Simulation summary

amorphous In-Ga-O with In:Ga = 1:1, O atom (bonded to 1 In and 2 Ga at 1.85 to 2.14 Å), defect-free, quenched sample 4
functional: HSE06 on r2SCAN geometries
remark: such values missed their lab check; a learned potential made the glass
quadrupole coupling C_Q of ¹⁷O: 6.47 MHz

aq. H₂O₂ oxidation of SiH₃-SnH₃ (Si-Sn bond, SiGeSn cluster model), 3 further explicit waters, etchant at 1 mol/L, multistep oxidation
functional: ωB97M-V/C-PCM//B3LYP-D4
remark: this method missed its lab check
Gibbs energy of the reactant complex relative to the separated reactants (25 °C): 41.6 kJ/mol
Gibbs energy of the first transition state relative to the separated reactants (Si-O forms, Si-Sn breaks and H transfer, 25 °C): 100.7 kJ/mol
Gibbs energy of the intermediate relative to the separated reactants (with the bond broken and a new group on the center, 25 °C): 91.5 kJ/mol
Gibbs energy of the second transition state relative to the separated reactants (Sn-O forms, O-O breaks and 2 H transfers, 25 °C): 121.7 kJ/mol
Gibbs energy of the product complex relative to the separated reactants (25 °C): -413.1 kJ/mol

gaseous Ir(Me-amd)(CO)2⁺, doublet, cation of: dicarbonyl(N,N'-dimethylacetamidinato)iridium
functional: ωB97X-D3(BJ)
Hirshfeld charge on the Ir atom: 0.16 e
Hirshfeld charge on the N,N'-dimethylacetamidinato ligand: 0.58 e
Hirshfeld charge on each carbonyl ligand: 0.13 e
Hirshfeld spin population on the Ir atom: 0.32
Hirshfeld spin population on the N,N'-dimethylacetamidinato ligand: 0.64
Hirshfeld spin population on each carbonyl ligand: 0.02

OH-terminated monoclinic HfO₂(-111) (2.3 terminal and 2.3 bridging OH nm⁻²), HfCl4 adsorbed, 1.31 nm² cell, gas at 10 Pa
functional: transition-state theory on rev-vdW-DF2//r2SCAN+rVV10
remark: not checked against measurements
log10 of the equilibrium fractional coverage by the intact molecule, ignoring reactions (250 °C): 0.0

4H-SiC, O_C-V_C, 4H polytype, charge 0, on the C site with 4 Si at 1.89 Å and the C site with 4 Si at 1.88 to 1.90 Å, atom: C with 4 Si at 1.85 to 1.92 Å, 3.0 Å from the defect
functional: r²SCAN
remark: the vacancy's electrons may be shared out unevenly
Bader charge of C (ground state): -2.72 e
change in the Bader charge of C (from the perfect crystal): 0.01 e

Pca2_1 HfO₂:Si (6.25% of cation sites) with the dopants placed in successive adjacent cation planes perpendicular to the polar phase's c axis, stress-free, Hf30Si2O64 cell, uniform polarization reversal with oxygen crossing the cation planes, through Pbcm
functional: LDA
remark: the same calculation in r2SCAN+rVV10 missed its lab check; real films switch at far lower fields
intrinsic coercive field from the path's steepest slope (forward): 26.0 MV/cm
intrinsic coercive field from the path's steepest slope (backward): 26.1 MV/cm

In₂O₃ (amorphous), In atom (bonded to 5 O; 3.48 Å from the defect) at an O vacancy (charge +2; the missing O was bonded to 3 In; nearest metals In at 2.1 Å, In at 2.1 Å, In at 2.3 Å, In at 3.5 Å and In at 3.6 Å)
functional: HSE06 on r2SCAN geometries
remark: such values missed their lab check, which had only other elements; a learned potential made the glass; includes a lasting rearrangement of the glass
quadrupole coupling C_Q of ¹¹⁵In: 324 MHz

HfSiO₄ (space group I4₁/amd, #141), V_Hf defect, net spin 1 μB at charge +1 and 0 μB at charge 0
functional: DD-r2SCAN
remark: such values missed their lab check
emission width at 0 K (electron capture at charge +1): 0.65 eV